{"compound": "monoclinic HfO2(-111) hydroxylated to 2.3 bridged and 2.3 terminal OH groups/nm²", "system": "C atom (in C9H17N2Zr; bonded to 3 H and N; one of 4 alike) of the adsorbed product of the step O-H* + ZrCp(NMe2)3 → O-Zr(C5H5)(NMe2)2* + HNMe2, coverage 0.76 per nm²", "method": "r2SCAN ΔSCF on r2SCAN+rVV10 geometries", "remark": "not checked against measurements; the product may have lower forms", "C 1s core-level shift relative to C bonded to 3 H and N in gas-phase ZrCp(NMe2)3 [eV]": -0.57, "initial-state part of the C 1s shift (relative to C bonded to 3 H and N in gaseous ZrCp(NMe2)3) [eV]": 0.58, "screening contribution to the C 1s CLS vs. C bonded to 3 H and N in gas-phase cyclopentadienyl tris(dimethylamido)zirconium [eV]": -1.15}
{"compound": "α-cristobalite SiO2(101) with 4.9 single silanols per nm²", "system": "C atom (in C8H17N2Ni; bonded to 3 H and C; 1.1 Å above the adsorbate-free surface's top heavy atom) of the adsorbed product of the step O-H* + Ni(iPr-amd)2 → O-Ni(iPr-amd)* + HiPr-amd (iPr-amd = N,N'-diisopropylacetamidinato), coverage 0.61 per nm²", "method": "PBEsol ΔSCF on r2SCAN+rVV10 geometries", "remark": "not checked against measurements; the product may have lower forms", "C 1s XPS peak shift in binding energy, referenced to C with 4 bonded H neighbours in CH4 vapour [eV]": -0.97}
{"compound": "Si(100)-(2×1):F with F–Si–Si–F dimers", "system": "C atom (in C2H6N; bonded to 3 H and N; one of 2 alike) of reacted Ta(NMe2)5 (split into C8H24FN4Ta (with F from the slab, with no bond to the surface) and C2H6N (on Si)), coverage 0.85 per nm²", "method": "PBEsol ΔSCF on r2SCAN+rVV10 geometries", "remark": "not checked against measurements; other products may be lower", "shift of the C 1s binding energy relative to C bonded to 3 H and N in gaseous Ta(NMe2)5 [eV]": 0.45}
{"compound": "alpha-Al2O3", "system": "pair made of C on the Al site and Cl on the O site (C_Al–Cl_O), charge 0, atom: C with 2 O at 1.39 to 1.41 Å, 1 Cl at 2.01 Å and 1 Al at 2.17 Å, part of the defect", "method": "PBEsol ΔSCF on r2SCAN geometries", "remark": "such values missed their lab check; less sure, as charge may have moved towards the hole", "C 1s core-level shift with respect to C_Al in the +1 charge state [eV]": -3.71}
{"compound": "SiO2 on the polar faces of 4H-SiC", "system": "C atom (bonded to 1 B at 1.66 Å and 3 Si at 1.88 to 1.98 Å; bonded to the added B; 1.3 Å into the 4H-SiC from the interface at the Si face (0001) of 4H-SiC) at a Si dangling bond (backed by three C) with B in place of the Si (charge 0; 1.2 Å into the 4H-SiC from the interface at the Si face (0001) of 4H-SiC) in a stack", "method": "r2SCAN ΔSCF on HSE06 geometries", "remark": "atoms' shifts narrowly missed their lab check; one small model of the interface", "defect-induced shift in the C 1s binding energy of the same atom [eV]": 0.32}
{"compound": "hydroxylated anatase TiO2(001), with 4.7 terminal OH per nm²", "system": "C atom (in C4H8O; bonded to H, O and C, and to O of the surface) of reacted butanal (turned into C4H9O2 (with OH from the slab, on Ti)), coverage 0.78 per nm²", "method": "r2SCAN ΔSCF on r2SCAN+rVV10 geometries", "remark": "not checked against measurements; the real surface's full reconstruction is left out; other products may be lower", "core-level C 1s binding-energy shift (relative to C bonded to H, O and C in gaseous butanal) [eV]": -0.40, "initial-state part of the C 1s shift (relative to C bonded to H, O and C in gaseous butanal) [eV]": 1.36, "final-state (screening) part of the C 1s shift (relative to C bonded to H, O and C in gaseous butanal) [eV]": -1.76}